First-principles data

Si³⁺→O→Ge_Si migration path of As at the (001) Si–SiO2 interface (structure B, Ge at the Si⁴⁺ position, across #10, θ(Si-O-Si) = 138°) / HSE06 (CP2K, on a learned potential's structure, spin orbit: False) / energy change ΔE of the diffusion jump -0.974 eV / migration barrier 0.222 eV
arsenic substituted for silicon at site 1 (next to 2 Ti and 3 Si) in atomic layer 1 of wide sample 1 of an amorphous Ti0.50Si0.50 contact on silicon / a tunnelling model on r²SCAN (VASP, relaxed) / log₁₀(ρ_c in Ω·cm²) -9.33
insertion of BCl into the H3Si–NH2 bond / OrbMol (a learned potential, on PBE0 structures) / reaction energy ΔE -324.12 kJ/mol
the insertion of CFI into H3C-GeH3 / CCSD(T) at the basis limit / ΔE‡ for insertion 85.68 kJ/mol / reaction energy ΔE -272.25 kJ/mol / singlet–triplet splitting of the attacking species 119.03 kJ/mol
P_Si defect coordinated to 4 Ti and 2 Si at site 3 in plane 1 of Si/a-Ti0.50Si0.50 junction sample 14 / PET-MAD (a learned potential, unrelaxed) / energy of segregation from the bulk -0.36 eV
Si(0)-Si(+3)-O diffusion step of Sb at the (111)-oriented Si/SiO2 interface (structural model A, entry no. 30, 2.39 Å Si-Si bond, 136° Si-O-Si angle) / PET-MAD (a learned potential) / formation energy (reference: atom in c-Si) 2.59 eV / energy change ΔE of the diffusion jump 1.04 eV
O-covered Ag(111) under a strain of +6% / PET-MAD (a learned potential) / O chemisorption energy at 1/4 ML -1.74 eV / differential E_ad of O (θ from 1/4 to 1/2 ML) -0.646 eV / incremental adsorption energy of O from 1/2 to 1 ML coverage 0.736 eV / perpendicular O–substrate stretch at θ = 1/4 ML 275 1/cm
O-covered Mo(110) prepared by dosing 10 L of O2 at 300 K / kinetic Monte Carlo on the mean of r²SCAN and BEEF-vdW / O adatom coverage 0.65 ML
O-covered Pd(111) under a strain of -2.5% / PET-MAD (a learned potential) / O chemisorption energy at 1/4 ML -2.09 eV / differential E_ad of O (θ from 1/4 to 1/2 ML) -1.32 eV / incremental adsorption energy of O from 1/2 to 1 ML coverage 0.189 eV / perpendicular O–substrate stretch at θ = 1/4 ML 486 1/cm
Σ3(111) grain boundary in Ir with O at interstitial site 2 / LDA (SIESTA, on a learned potential's structure, single-ζ) / specific GB resistivity γ 0.6189 fΩ m²
Si0.5Ge0.5 contacted by amorphous Ti0.50(Si,Ge)0.50 (wide sample 1) with the Si atom at site 4 of plane 3 (first neighbours: 1 Ge, 3 Si) replaced by S / PET-MAD (a learned potential, unrelaxed) / energy of segregation from the bulk -0.632 eV
Ge hopping along O-Si⁴⁺-O at a Si(001)/SiO2 interface, model A (around 19: Si-O-Si 144° and 155°) / PET-MAD (a learned potential) / energy change ΔE of the diffusion jump 1.05 eV / migration barrier 1.87 eV
Cu Σ5(310) GB + C_i (site 1) + C_i (site 2) / PET-MAD (a learned potential) / grain boundary segregation energy per defect -0.44 eV / boundary energy γ 0.248 J/m^2 / grain boundary expansion 0.611 Å
(10-12) grain boundary in Ru with a vacancy at the tight site in a 3-fold supercell / PET-MAD (a learned potential, grain ang: 20, relaxed ang: 14) / grain boundary segregation energy per defect -0.909 eV / boundary energy γ 1.16 J/m^2 / grain boundary expansion 0.185 Å
2-fold supercell of the W Σ7(123) GB co-doped with F at interstitial position 1 and O at interstitial position 3 / PET-MAD (a learned potential) / grain boundary segregation energy per defect -3.42 eV / grain boundary expansion 0.560 Å
-2.4%-strained Si(111)/SiO2 interface model A with Ba migrating across site 22 on the Si³⁺–O–Si⁴⁺ path (θ(Si–O–Si) = 141°) / HSE06 hybrid DFT / formation energy (reference: atom in c-Si) -4.47 eV / energy change ΔE of the diffusion jump 0.877 eV